CuInP2S6 single layer adopting the CuInP2S6-type lattice, relaxed from a polar start, dipole pointing up
functional: r²SCAN+rVV10
remark: not checked against measurements; another form is lower than the polar one
minimum bond length d(In–S) for In in 6-fold coordination: 2.58 angstrom
maximum In-S distance for In with 6 neighbors: 2.74 angstrom
Cu-S distance (Cu with 3 neighbors): 2.21 Å